Simulation summary

At the B3LYP-D4/C-PCM with no outer waters level, [TiF(OH)(H2O)4]⁺ dissolved in water (octahedrally coordinated, doublet spin state) shows a Ti-F distance of 1.879 Å, a length of the Ti–O(H) bond of 1.859 Å, a d_min(Ti–OH2) of 2.139 Å and a longest Ti–water bond distance of 2.229 Å.